DFT results

PBEsol on r2SCAN+rVV10 geometries predicts that a slab model of the antipolar orthorhombic Pbca HfO2 (201) surface (free-standing, 5 cation layers) (hkl relative to a 10.0 Å × 5.2 Å × 5.0 Å cell, unpassivated) (remark: not checked against measurements) has an E(parent bulk) − E(monoclinic P21/c bulk) of 42.3 meV per cation.
one-shot HSE06 on r2SCAN+rVV10 orbitals and geometries predicts that a free-standing (100) film of 8 cation layers cut from polar orthorhombic (Pca21) Hf0.5Zr0.5O2 (polar axis c, Hf and Zr in alternate planes, in-plane lattice relaxed, with areas as cut, bare, faces named by its polarization as cut) (remark: not checked against measurements) has an E(parent bulk) − E(monoclinic P21/c bulk) of 66.1 meV per cation.
PBEsol on r2SCAN+rVV10 geometries predicts that a freestanding ZrO2 membrane with (011) faces and 7 cation layers, derived from the polar oIII polymorph (Pca2_1) (polar along c, both faces bare) (remark: not checked against measurements) has an E(parent bulk) − E(monoclinic P21/c bulk) of 52.3 meV per cation.